Calculated properties

r2SCAN predicts that YScPt [P-62m, hexagonal] has a volume-normalised absorption cross-section of a small spherical particle in water over 400–700 nm of 19 μm²/μm³ and a volume-normalised absorption cross-section of a small spherical particle in water over 700–1350 nm of 7.5 μm²/μm³.
r2SCAN shifted to the HSE06 gap predicts that KNa7Pb2O7 [P21/c] has a calculated absorption edge offset above Eg of 0.12 eV, a lowest photon energy with direct absorption coefficient α_dir ≥ 10 μm⁻¹ of 3.54 eV, an α_direct at λ = 589 nm of 1.6 per μm and an ideal solar cell efficiency for a 0.5 μm thick absorber with direct absorption only of 20.5 %.